{"formula": "Hf4PdGa", "sg": "P4/mcc, no. 124", "case": "In(Pd), 1 in 4", "xc": "r²SCAN", "lattice parameter a [angstrom]": 6.701, "c-axis length [angstrom]": 5.318, "average distance from the dopant site to its 10 nearest neighbors [angstrom]": 2.869, "volumetric strain based on volume per atom [%]": 1.658}
{"formula": "Ni3CuSn3", "sg": "Cm, no. 8", "xc": "r²SCAN", "lattice parameter a [angstrom]": 12.10, "unit-cell edge length b [angstrom]": 4.075, "c-axis length [angstrom]": 4.934, "density [g cm⁻³]": 8.668, "mean nearest-neighbour (NN) spacing [angstrom]": 2.476, "lattice angle β of the conventional cell [degrees]": 110.2}
{"formula": "MgMoN2", "sg": "P63/mmc, no. 194", "case": "vanadium-for-Mg substitution, 1 in 8", "xc": "r²SCAN", "lattice parameter a [angstrom]": 2.909, "c-axis length [angstrom]": 10.56, "average distance from the dopant site to its 6 nearest neighbors [angstrom]": 2.161, "volumetric strain based on volume per atom [%]": 0.301}
{"formula": "ordered Ba2.5Ca0.5Mg2", "sg": "P4/mmm, no. 123", "xc": "r²SCAN", "lattice parameter a [angstrom]": 4.395, "c-axis length [angstrom]": 23.06, "density [g cm⁻³]": 3.071, "mean nearest-neighbour (NN) spacing [angstrom]": 3.821, "min. internuclear distance [angstrom]": 3.757}
{"formula": "Ba3NiO5", "sg": "I4/mcm, no. 140", "case": "F(O) (next to 6 Ba), 1 in 20", "xc": "r²SCAN", "lattice parameter a [angstrom]": 7.275, "c-axis length [angstrom]": 11.58, "average distance from the dopant site to its 6 nearest neighbors [angstrom]": 2.837, "volumetric strain based on volume per atom [%]": -0.002}
{"formula": "V3WMn4", "sg": "Pmmm, no. 47", "case": "Re(Mn) (next to 6 Mn, 6 V and 2 W), 1 in 16", "xc": "r²SCAN", "lattice parameter a [angstrom]": 2.905, "unit-cell edge length b [angstrom]": 4.105, "c-axis length [angstrom]": 8.203, "average distance from the dopant site to its 14 nearest neighbors [angstrom]": 2.712, "volumetric strain based on volume per atom [%]": 1.317}
{"formula": "Sr4ZnIn", "case": "(110)-oriented film, about 8 Å thick", "xc": "PBEsol", "lattice parameter a [angstrom]": 5.591, "unit-cell edge length b [angstrom]": 14.17, "mean nearest-neighbour (NN) spacing [angstrom]": 3.331, "geometric thickness (center to center of the outermost atoms) [angstrom]": 5.737}
{"formula": "CaPdIn5", "sg": "P4/mmm, no. 123", "case": "Sn(In) (11-fold site), 1 in 20", "xc": "r²SCAN", "lattice parameter a [angstrom]": 4.714, "c-axis length [angstrom]": 7.511, "average distance from the dopant site to its 11 nearest neighbors [angstrom]": 3.185, "volumetric strain based on volume per atom [%]": 0.233}
{"formula": "Zr6RuTe2", "sg": "P31m", "xc": "r²SCAN", "lattice parameter a [angstrom]": 7.874, "c-axis length [angstrom]": 3.635}
{"formula": "Fe5Co", "sg": "P-3m1", "case": "Zn substituting for Fe (site 2 of 5), 2.5% Zn", "xc": "r²SCAN", "lattice parameter a [angstrom]": 2.522, "c-axis length [angstrom]": 26.04, "average distance from the dopant site to its 12 nearest neighbors [angstrom]": 2.559, "volumetric strain based on volume per atom [%]": 21.07}
{"formula": "Hf2TiGeO8", "sg": "P2/m, no. 10", "case": "Nb(Hf), 1 in 4", "xc": "r²SCAN", "lattice parameter a [angstrom]": 4.671, "unit-cell edge length b [angstrom]": 3.060, "c-axis length [angstrom]": 9.351, "average distance from the dopant site to its 6 nearest neighbors [angstrom]": 2.026, "volumetric strain based on volume per atom [%]": -0.643}
{"formula": "KTlSe2", "sg": "I4/mcm, no. 140", "case": "Hg(Tl), 1 in 8", "xc": "r²SCAN", "lattice parameter a [angstrom]": 8.093, "c-axis length [angstrom]": 7.184, "average distance from the dopant site to its 4 nearest neighbors [angstrom]": 2.706, "volumetric strain based on volume per atom [%]": -0.544}
{"formula": "Pd", "case": "Cu(Pd), 1 in 27", "xc": "r²SCAN", "lattice parameter a [angstrom]": 3.901, "average distance from the dopant site to its 12 nearest neighbors [angstrom]": 2.730, "volumetric strain based on volume per atom [%]": -0.743}
{"formula": "roquesite (CuInS2)", "case": "Li(In), 25% Li", "xc": "r²SCAN", "lattice parameter a [angstrom]": 5.455, "c-axis length [angstrom]": 11.06, "average distance from the dopant site to its 4 nearest neighbors [angstrom]": 2.410, "volumetric strain based on volume per atom [%]": -3.020}
{"formula": "CrIr3", "sg": "Pm-3m, no. 221", "case": "Ni(Ir), 4.17% Ni", "xc": "PBEsol", "lattice parameter a [angstrom]": 3.768, "average distance from the dopant site to its 12 nearest neighbors [angstrom]": 2.649, "volumetric strain based on volume per atom [%]": -0.660}
{"formula": "Cd5Hg3Se6Te2", "sg": "P1, no. 1", "case": "Bi(Te) (next to 2 Cd and 2 Hg), 1 in 4", "xc": "r²SCAN", "lattice parameter a [angstrom]": 4.381, "unit-cell edge length b [angstrom]": 10.00, "c-axis length [angstrom]": 11.70, "average distance from the dopant site to its 4 nearest neighbors [angstrom]": 2.828, "volumetric strain based on volume per atom [%]": 0.359}